Calculated properties

Crystal; Symmetry; Case; Functional; Remark; WF [eV]
BaSi; Cmcm; (001) face, 10.2 Å slab; DFT-PBEsol; -; 2.56
ScV4N5; P4/mmm; (101) face, 11.3 Å slab; DFT-PBE; doubtful: the cells may differ in a second way, such as a distortion that only some of them made, so their differences needn't come from the stated change; 2.88
TiNbO4; Cmmm; (100) face, 10.0 Å slab; DFT-PBEsol; -; 4.84
NbVAsP; Imm2; (100) face, 5.0 Å slab; DFT-PBE; -; 4.06